Computed values

Q: What does DD-PBE0 on HSE06 geometries give for the (Ti<sub>Mg</sub> + V<sub>O</sub>) complex in cubic MgO (Fm-3m, cubic) (charge 0, spin 1, about C4v symmetry, nucleus: Mg with 5 O at 2.09 to 2.12 Å, 2.9 Å from the atom with the most spin, mean of 4 alike) (remark: the isotropic part lacks core polarization)?
A: The isotropic part of the ²⁵Mg hyperfine tensor is -1.23 MHz and the ²⁵Mg axial hyperfine parameter b (A∥ = a + 2b) is -0.44 MHz.

Task: estimate the HSE06 result for Mg on Al's site next to Mg on Al's site in alpha-Al2O3 (R-3c) (charge +1, spin 3/2, about C1 symmetry, nucleus: Mg with 6 O at 1.94 to 2.18 Å, part of the defect, 1.99 Å from the atom with the most spin) (remark: the ground state is unsure; the isotropic part lacks core polarization).
Answer: isotropic part of the ²⁵Mg hyperfine tensor 2.09 MHz and ²⁵Mg axial hyperfine parameter b (A∥ = a + 2b) -0.31 MHz